Calculated properties

We ran DFT (r2SCAN) on Ca₂N₂F (space group C2/c, #15) (+2% equibiaxial strain in (001)) and found that its lattice parameter a is 12.73 Å, its lattice parameter b is 4.150 Å, its cell length c is 6.080 Å, its density is 2.782 g cm⁻³, its mean NN distance is 1.923 Å and its distance from nitrogen to the closest atom in its first coordination shell is 1.330 Å.